Calculated properties

Zr5N4 (R-3m), at 5 GPa by r²SCAN => relative volume variation -2.207 %